Simulation summary

Sn4Si2TeSe (P-6m2) was studied in LDA, where its DOS near E_F (about ±0.2 eV) equals 0.399 states/eV per atom.
Within PBEsol, Ba2ZrSnO6 (P4/mmm) is found to have a static relative permittivity of 34.
LaAu2GeSb (P4/nmm) was studied in vdW-DF3-opt1, where its cell volume per atom equals 23 Å^3/atom.
Cs2PbF2I4 (I4/mmm) was studied in PET-MAD-S 1.6 (machine-learned potential), where its E_f equals -1.6 eV/atom.
Within r²SCAN+D3(BJ), TaW3S4Se4 (Imm2) is found to have a DOS near E_F (about ±0.4 eV) of 0.264 states/eV per atom.
Within SCAN, TeAsI (P21/m) (remark: doubtful: it includes the strain energy of another functional's geometry) is found to have an E_f of -0.2 eV/atom.
In3GaAs2Sb2 (Pmm2) (+1.5% isotropic strain within the (001) plane) was studied in PBEsol, where its energy relative to the unstrained structure equals 2.788 meV per atom and its mean in-plane normal stress in the tension-positive convention equals 0.996 GPa.
Within PBEsol, Mg2Zn2Se3Te (C2) is found to have a calculated density of 4.390 g/cm3, an average nearest-neighbour interatomic distance of 2.502 Å, a lattice parameter a of 13.07 Å, a cell length b of 5.932 Å, a lattice parameter c of 5.924 Å and a lattice parameter β (conventional cell) of 116.4 deg.
BaOsGeO6 (P-31m) was studied in r2SCAN, where its calculated density equals 6.154 g/cm3, its average nearest-neighbour interatomic distance equals 1.988 Å, its lattice parameter a equals 5.218 Å and its lattice parameter c equals 11.36 Å.
Ta2Zn (Fmmm) (+2% axial strain along [010] at fixed cross-section) was studied in WC, where its optical reflectance for 589 nm light equals 53.87 %, its 589 nm refractive index equals 3.125, its extinction coefficient k at 589 nm equals 3.175, its 193 nm refractive index equals 1.365 and its extinction coefficient k at 193 nm equals 2.452.
Within r2SCAN, PdNi2B (Cmcm) is found to have a longest Pd bond length in the first coordination shell of 2.665 Å.
Within PBEsol, Ag2InGaSeTe3 (P1) (P1 order with 50% unlike pairs) is found to have a cell volume per atom of 30 Å^3/atom.